First-principles data

Calculations on monoclinic MoW4Nb (C2/m) (under uniaxial strain of +3% in the [010] direction) with vdW-DF2 yield a volume of 17.5 Å³ per atom.
Calculations on tetragonal HgCdMg2Se4 (I-4) with BEEF-vdW yield a volume of 29.1 Å³ per atom.
With HISS, we obtain for rhombohedral magnesium hafnate (R3c) a highest zone-centre vibration of the computed cell of 786.7 cm⁻¹.
Calculations on Ta2SiC (Immm) with r2SCAN yield a formation energy of -0.20 eV per atom.